Calculated properties

MgCdSeTe (space group Cc, #9); HSE06; lattice constant a: 8.876 Å; lattice constant b: 8.874 Å; lattice constant c: 7.675 Å
manganese gallium silicide (Mn2Ga2Si), (0001) film, about 10 Å thick (on the ordered crystal's own axes); GGA-PBEsol; lattice constant a: 3.996 Å; mean distance to the nearest neighbour: 2.426 Å; height between the outermost atoms: 8.821 Å
tantalum tungsten carbide (Ta4WC5) (space group C2/m, #12); r²SCAN; lattice constant a: 10.43 Å; lattice constant b: 3.140 Å; lattice constant c: 7.695 Å; density: 14.65 g/cm³; mean distance to the nearest neighbour: 2.195 Å; β of the conventional cell: 119.5 °
NbSi3C4 (space group Pm), P substituting for C (site 1 of 8), 1 in 16; r²SCAN; lattice constant a: 5.587 Å; lattice constant b: 3.140 Å; lattice constant c: 10.59 Å; mean distance from the doped site to its 4 nearest neighbours: 2.285 Å; change in volume per atom: 2.729 %
hafnium zirconium carbide (HfZr2C3) (space group I4/mmm, #139); r²SCAN; lattice constant a: 3.315 Å; lattice constant c: 14.06 Å; density: 8.530 g/cm³; mean distance to the nearest neighbour: 2.332 Å; shortest distance between two atoms: 2.327 Å
NbWS3Se (space group P21/m); r²SCAN+D3(BJ); lattice constant a: 5.702 Å; lattice constant b: 3.290 Å; lattice constant c: 12.41 Å; density: 6.445 g/cm³; mean distance to the nearest neighbour: 2.435 Å; β of the conventional cell: 90.44 °
rhombohedral BiAlO3 (space group R3c, #161), point defect Se_Bi, 1 in 8; r²SCAN; lattice constant a: 5.366 Å; lattice constant c: 13.42 Å; mean distance from the doped site to its 6 nearest neighbours: 2.337 Å; change in volume per atom: 0.622 %
Sc6As2S (space group C2/m, #12); r²SCAN; lattice constant a: 11.30 Å; lattice constant b: 3.748 Å; lattice constant c: 8.650 Å; density: 4.094 g/cm³; mean distance to the nearest neighbour: 2.637 Å; β of the conventional cell: 90.29 °
MgSc3Pd2, (110) film, about 12 Å thick; GGA-PBEsol; lattice constant a: 4.741 Å; lattice constant b: 10.14 Å; mean distance to the nearest neighbour: 2.777 Å; height between the outermost atoms: 9.648 Å
Hf3Ti3CoSb2 (space group P-62m); r²SCAN; lattice constant a: 7.579 Å; lattice constant c: 3.436 Å; density: 9.534 g/cm³; mean distance to the nearest neighbour: 2.723 Å; mean distance from Ti to its 13 nearest neighbours: 3.112 Å
scandium silicide (Sc5Si3) (space group P63/mcm, #193); r²SCAN; lattice constant a: 7.888 Å; lattice constant c: 5.833 Å [experiment: a = 7.861, c = 5.812 Å (Mn5Si3 type)]
Mg-Zn-Al compound Mg6ZnAl (space group Cmmm, #65); GGA-PBEsol; lattice constant a: 6.107 Å; lattice constant b: 6.108 Å; lattice constant c: 8.647 Å; density: 2.453 g/cm³; mean distance to the nearest neighbour: 3.043 Å; mean distance from Al to its 12 nearest neighbours: 3.066 Å
Y8GeAs3Te3 (space group R-3m, #166); r²SCAN; lattice constant a: 8.362 Å; lattice constant c: 20.99 Å
Co-Ni-Au-Sn compound CoNi2Au3Sn6 (space group C2/m, #12); r²SCAN; lattice constant a: 12.75 Å; lattice constant b: 4.122 Å; lattice constant c: 8.886 Å; β of the conventional cell: 92.25 °
NbS (space group P-3m1), Ag substituting for Nb, 1 in 18; r²SCAN; lattice constant a: 3.335 Å; lattice constant c: 6.608 Å; mean distance from the doped site to its 6 nearest neighbours: 2.629 Å; change in volume per atom: 1.941 %
BaMgS2O8 (space group R-3, #148); r²SCAN; lattice constant a: 4.904 Å; lattice constant c: 21.95 Å
SrPdPt2O6 (space group Cmmm), Bi substituting for Pd, 1 in 4; r²SCAN; lattice constant a: 7.385 Å; lattice constant b: 10.51 Å; lattice constant c: 3.259 Å; mean distance from the doped site to its 4 nearest neighbours: 2.208 Å; change in volume per atom: 2.709 %
ilmenite-type zinc metastannate (space group R-3, #148), point defect Ta_Sn, 7.14% Ta; r²SCAN; lattice constant a: 5.310 Å; lattice constant c: 14.09 Å; mean distance from the doped site to its 6 nearest neighbours: 2.007 Å; change in volume per atom: 0.575 %
Mn-Au-Al compound MnAu2Al (space group P4/mmm, #123), point defect Re_Mn, 1 in 8; r²SCAN (remark: not the ground state; doubtful); lattice constant a: 4.267 Å; lattice constant c: 3.563 Å; mean distance from the doped site to its 12 nearest neighbours: 2.844 Å; change in volume per atom: -0.121 %
rock-salt InSe (space group Fm-3m); r²SCAN; lattice constant a: 5.863 Å; density: 6.387 g/cm³; mean distance to the nearest neighbour: 2.932 Å; shortest distance between two atoms: 2.932 Å [experiment: InSe (phase not stated): density = 5.55 g/cm³]
Ta-Nb-Rh compound Ta5NbRh2 (space group P-4m2, #115); r²SCAN; lattice constant a: 5.148 Å; lattice constant c: 5.122 Å
Pb3O4 (space group P42/mbc), Ag substituting for Pb (6-fold site), 1 in 12; r²SCAN; lattice constant a: 8.741 Å; lattice constant c: 6.677 Å; mean distance from the doped site to its 6 nearest neighbours: 2.258 Å; change in volume per atom: -2.989 %
CoTeI (space group Pmmn, #59); r²SCAN+rVV10; lattice constant a: 3.771 Å; lattice constant b: 5.051 Å; lattice constant c: 8.286 Å
pyrite-type GeN2 (space group Pa-3), Cl substituting for N, 6.25% Cl; HSE06; lattice constant a: 4.759 Å; mean distance from the doped site to its nearest neighbour: 2.160 Å; change in volume per atom: 6.752 %
calcium nitride (Ca3N) (space group P63/mcm, #193), point defect C_N, 1 in 6; r²SCAN; lattice constant a: 6.623 Å; lattice constant c: 6.330 Å; mean distance from the doped site to its 6 nearest neighbours: 2.457 Å; change in volume per atom: 1.815 %
Ag-In-Bi compound Ag9In2Bi (space group P4/mmm, #123); r²SCAN; lattice constant a: 4.222 Å; lattice constant c: 12.82 Å
zinc oxide (space group I4cm, #108), point defect Ga_Zn, 1 in 16; r²SCAN; lattice constant a: 6.392 Å; lattice constant c: 5.211 Å; mean distance from the doped site to its 4 nearest neighbours: 1.878 Å; change in volume per atom: 0.549 %
GeSi3C (space group R3m, #160), point defect Co_Si (site 3 of 6), 1 in 18; r²SCAN; lattice constant a: 3.432 Å; lattice constant c: 45.70 Å; mean distance from the doped site to its 4 nearest neighbours: 2.224 Å; change in volume per atom: -5.910 %
gold chromium gallium sulfide (AuCr4GaS8) (space group F-43m, #216); GGA-PBEsol (remark: not the ground state); lattice constant a: 9.949 Å
zirconium cobalt arsenide (ZrCo2As2) (space group P4/nmm, #129); GGA-PBEsol; lattice constant a: 3.963 Å; lattice constant c: 9.074 Å; density: 8.365 g/cm³; mean distance to the nearest neighbour: 2.407 Å; shortest distance between two atoms: 2.227 Å
Zr-Cu compound ZrCu3 (space group P63/mmc, #194); r²SCAN; lattice constant a: 5.649 Å; lattice constant c: 4.189 Å; density: 8.088 g/cm³; mean distance to the nearest neighbour: 2.582 Å; shortest distance between two atoms: 2.521 Å
Ba-Sr-In compound Ba2SrIn (space group P4mm, #99), point defect Cs_Ba (12-fold site), 1 in 16; r²SCAN; lattice constant a: 4.238 Å; lattice constant c: 11.22 Å; mean distance from the doped site to its 12 nearest neighbours: 4.601 Å; change in volume per atom: 1.201 %